Simulation summary

C$_4$H$_4$Cl$_2$ [P$\bar{1}$, No. 2]
functional: rVV10
volume: 12.9 Å³/atom